{"compound": "C6H14Te5", "space_group": "C2", "system": "under 3 GPa pressure", "method": "GLLB-SC", "hole conductivity effective mass (directional harmonic mean) [m0]": 2.239}
{"compound": "FeCdGe2As4", "space_group": "I-4", "method": "MACE-MPA-0 (machine-learned potential)", "ΔH_f [eV per atom]": 0.04}